{"formula": "bare cubic TaN(100), distorted", "case": "reaction RuCpEt(CO)2 → Ru(C5H5)(CO)2* + Et* (RuCpEt(CO)2 = dicarbonyl(cyclopentadienyl)(ethyl)ruthenium), 1.54 nm² periodic slab model", "xc": "optB88-vdW//r2SCAN+rVV10", "remark": "r2SCAN+rVV10 missed its lab check on barriers; a structure isn't fully relaxed; its electronic state is in doubt; the ideal slab's distortion is peculiar to this cell", "surface reaction barrier starting from the adsorbed state [eV]": 0.62, "ΔE_TS (vs. separated reactants) [eV]": -2.04}
{"formula": "NH2/OH/NH-terminated amorphous Si2N2O (1.7, 3.4 and 3.4 groups/nm², respectively)", "case": "(1-ethyl-1,4-cyclohexadiene)(ethylbenzene)ruthenium adsorbed, A = 1.18 nm², P = 10 Pa", "xc": "transition-state theory on rev-vdW-DF2//r2SCAN+rVV10", "remark": "not checked against measurements; one patch of a glass that a learned potential made; the slab has a lower form", "log10 of the equilibrium fractional coverage of the molecular (non-dissociated) precursor state at 250 °C, ignoring its reactions": -7.2}
{"formula": "bare tungsten(110)", "case": "reaction Hf(OiPr)4 → C12H27HfO4* + H* (by C-H scission; Hf(OiPr)4 = tetraisopropoxohafnium) at a full inhibitor layer of aniline (bound by aniline → C6H6N* + ½ H2; 2.7 per nm²), 1.48 nm² periodic slab model", "xc": "r2SCAN+rVV10", "remark": "not checked against measurements", "ΔE_TS (vs. separated reactants) [eV]": -0.02, "surface reaction barrier starting from the adsorbed state [eV]": 1.36, "change in transition-state energy due to the inhibitor (inhibited − uninhibited, most favorable site on each) [eV]": 3.34, "reaction energy before product desorption, relative to the separated reactants [eV]": -1.02}
{"formula": "bare ruthenium(0001)", "case": "reaction C7H18NSi* + H2O → SiMe3(NEt2) + OH* at a full inhibitor layer of (diethylamino)trimethylsilane (bound by SiMe3(NEt2) → SiC7H18N* + ½ H2; 1.9 per nm²), 1.57 nm² periodic slab model", "xc": "optB88-vdW//r2SCAN+rVV10", "remark": "r2SCAN+rVV10 missed its lab check on layers' densities and losses; other bonds change too", "energy of the separated products relative to the separated reactants [eV]": 0.64, "by-product desorption energy [eV]": 1.26}